DFT results

## β-gallium(III) oxide [C2/m], substitutional W impurity at the Ga site, charge +2, spin 1/2, on the Ga site with 6 O at a mean 2.00 Å, about Cs symmetry, nucleus: Ga with 4 O at 1.82 to 1.89 Å, 3.38 Å from the atom with the most spin, mean of 2 alike
HSE06 results
CQ(⁶⁹Ga): 25.2 MHz
EFG asymmetry parameter η: 0.11
spin density integrated over the atom's Voronoi cell: 0.007 electrons
net s-electron spin within the atom's projector augmented-wave sphere: 0.004 electrons
p contribution to the site's PAW-sphere spin magnetisation: 0.005 electrons
d-orbital spin population in the atom's PAW sphere: 0.001 electrons

## alpha-gallium nitride, N vacancy next to a substitutional Fe impurity at the Ga site, charge +2, spin 2, about Cs symmetry, nucleus: Ga with 4 N at 1.94 to 1.97 Å, 3.03 Å from the atom with the most spin, mean of 2 alike
DD-PBE0 on HSE06 geometries results
CQ(⁶⁹Ga): 6.27 MHz
spin density integrated over the atom's Voronoi cell: 0.007 electrons

## IGZO [P2/m], Ga vacancy, Ga and Zn ordered in rows, charge -2, spin 1/2, about Cs symmetry, nucleus: Ga with 5 O at 1.82 to 2.18 Å, 3.92 Å from the atom with the most spin, mean of 2 alike
PBEsol on HSE06 geometries results
remark: this charge is never the stable one; a lower, rearranged state exists; the state is in doubt
CQ(⁶⁹Ga): -14.2 MHz
spin density integrated over the atom's Voronoi cell: 0.000 electrons